DFT results

When Zn2TeSe (P-4m2) is calculated with r2SCAN meta-GGA, the energy of mixing from ZnSe and ZnTe in the F-43m structure is 25.26 meV/atom.